Task: estimate the r2SCAN+SOC result for tetragonal beryllium phosphide BeP₂ (P4₁2₁2).
Answer: undoped conductivity σ along lattice vector a divided by scattering time τ at 900 K 0.00064 ×10¹⁸ per Ω m s and c-axis electrical conductivity per relaxation time σ/τ of the undoped material at 900 K 0.0011 ×10¹⁸ per Ω m s

Q: What does r2SCAN+SOC give for In2SnTe (I-42d) (remark: The undoped crystal's own electrons and holes change the coefficient by 10 μV/K or more up to 10¹⁹ per cm³ at 300 K, up to 10¹⁹ at 600 K and up to 10²⁰ at 900 K, and the second set's often at heavier doping and lower temperature too. Those values, of which some even have their sign reversed, hang on the gap, and on giving electrons and holes the same relaxation time. r2SCAN usually makes a gap too narrow. HSE06 gives these bands a gap of 0.19 eV)?
A: The relaxation-time-normalized electrical conductivity of the undoped crystal at 300 K is 0.38 ×10¹⁸ per Ω m s, the relaxation-time-normalized electrical conductivity of the undoped crystal at 600 K is 0.99 ×10¹⁸ per Ω m s and the relaxation-time-normalized electrical conductivity of the undoped crystal at 900 K is 1.9 ×10¹⁸ per Ω m s.